First-principles data

With r2SCAN with HSE06 band edges, we obtain for Sn at the Ga position (Sn_Ga) in gallium arsenide (GaAs) (in the growth that favours it most) (remark: further charges may be stable) a defect formation energy ΔHD,q (q = +1, EF = EV) of -0.39 eV, a defect formation energy ΔHD,q (q = 0, EF = EV) of 0.96 eV and a defect formation energy ΔHD,q (q = -1, EF = EV) of 3.10 eV.
Calculations on the (101) surface of Mg8Pd (I4/mmm) (ending in 3 Mg over Mg2Pd) with r2SCAN meta-GGA yield a surface formation energy of 0.90 J/m^2.
Calculations on the AgAlSeS(011) surface (I2₁2₁2₁, orthorhombic) (terminated by Ag over Se, from the bulk band edges) with r2SCAN meta-GGA yield an IP of 5.89 eV.
Calculations on the MgNb₃O₈(010) surface (Cm, monoclinic) (terminated by half a layer of MgNb₃O₈ over MgNb₃O₈) with r2SCAN meta-GGA yield a calculated surface bandgap Eg of 0.00 eV.
With r2SCAN with HSE06 band edges, we obtain for Bi vacancy in LaBiCu2O2Se2 (P4mm) a (0/-) defect level above the top of the valence band of 0.01 eV, a (0/-) defect level below the bottom of the conduction band of 1.00 eV, a (-/2-) defect level above the top of the valence band of 0.04 eV, a (-/2-) defect level below the bottom of the conduction band of 0.97 eV, a (2-/3-) defect level above the top of the valence band of 0.09 eV and a (2-/3-) defect level below the bottom of the conduction band of 0.92 eV.
Calculations on the MgHgS₂(10-14) surface (R3m, rhombohedral) (terminated by half a layer of MgHg over S, from the bulk band edges) with HSE06 hybrid DFT yield an electron affinity of 5.16 eV.
With r2SCAN with HSE06 band edges, we obtain for O on As's site in CuAl3As2Se2 (P-4m2) a (+/0) defect level above the top of the valence band of 1.02 eV, a (+/0) defect level below the bottom of the conduction band of 1.01 eV, a (0/-) defect level above the top of the valence band of 1.05 eV and a (0/-) defect level below the bottom of the conduction band of 0.98 eV.
With r2SCAN meta-GGA, we obtain for the Tb₂Cu₂In(201) surface (P4/mbm, tetragonal) (terminated by Cu over Tb) a vacuum work function of 3.46 eV.
With r2SCAN meta-GGA, we obtain for the U₃Fe₄Ge₄(001) surface (Immm, orthorhombic) (terminated by U over 2 Fe) a vacuum work function of 2.84 eV.
Calculations on Sn at the Sb position (Sn_Sb) in Li₃SmSb₂ (P-3m1, trigonal) (in the growth that favours it most) with r2SCAN with HSE06 band edges (remark: further charges may be stable) yield a defect formation energy with EF halfway between the VBM and CBM of 0.16 eV.
With r2SCAN+rVV10 with HSE06 band edges, we obtain for Pb at the Tl position (Pb_Tl) in TlLaGeSe₄ (Pbca, orthorhombic) (remark: further charges may be stable) a (+/-) defect level above the top of the valence band of 1.53 eV and a (+/-) defect level below the bottom of the conduction band of 0.46 eV.
Calculations on a Sc–Cl defect pair (Sc_Zr–Cl_O) in monoclinic zirconia with PBE0 (remark: the host may rearrange around Cl_O(+3)) yield a complex binding energy for (Cl_O–Sc_Zr) (q = +2) formed from Cl_O (q = +3) + Sc_Zr (q = -1) (isolated defects minus complex) of 1.37 eV.
With r2SCAN meta-GGA, we obtain for the (001) surface of K3NpO4(OH)2·2H2O (P21/c) (ending in O2H over H) a shift of the outer O atoms toward the vacuum, relative to the slab midplane of -0.04 Å and a shift of the outer H atoms toward the vacuum, relative to the slab midplane of 0.07 Å.
With r2SCAN meta-GGA, we obtain for the DyCuW₂O₈(100) surface (P-1, triclinic) (terminated by half a layer of CuO₂ over O) (remark: 4f levels left out) a mean in-plane tensile surface stress of 1.8 N/m.
Calculations on Eu at the Ca position (Eu_Ca) in sarabauite CaSb₁₀O₁₀S₆ (in the growth that favours it most) with r2SCAN with HSE06 band edges (remark: The perfect crystal gains by a distortion that a defect or a carrier set off in another calculation, so it is probably unstable at 0 K, and these numbers are for the undistorted form) yield a defect formation energy ΔHD,q (q = +1, EF = EV) of -1.29 eV, a defect formation energy ΔHD,q (q = 0, EF = EV) of -0.02 eV and a defect formation energy ΔHD,q (q = -1, EF = EV) of 2.11 eV.
With HSE06 hybrid DFT, we obtain for interstitial P (Pᵢ) in c-indium oxide a (2+/+) defect level above the top of the valence band of 2.50 eV, a (2+/+) defect level below the bottom of the conduction band of 0.10 eV, a (+/0) defect level above the top of the valence band of 2.57 eV and a (+/0) defect level below the bottom of the conduction band of 0.03 eV.